At the DFT (r2SCAN) level, NbAs [I41md, tetragonal] shows a density of 7.92 g/cm³, an energy above competing phases of -107 meV/atom, a cohesive energy of 5.44 eV/atom and a states at Fermi level of 0.06 per eV per atom. Measurements on it find a density of 7.93 g/cm³ (tetragonal).
According to HSE06+D3, SnS2 [R-3m, rhombohedral] has a formation energy of -0.52 eV per atom. When SnS2 (P-3m1) is measured, the formation enthalpy is -154 kJ/mol (298 K).
At the DFT (PBE) level, L21 Au2HfIn shows a density of 14.55 g/cm³, an energy above competing phases of 53 meV/atom, a cohesive energy of 4.10 eV/atom and a states at Fermi level of 0.30 per eV per atom.
According to the study of a defect (r²SCAN+rVV10, against HSE06's band edges), a H_i center in PbI2 [P63/mmc, hexagonal] has a defect's formation energy in mid-gap, under the growth that favours it of 1.30 eV.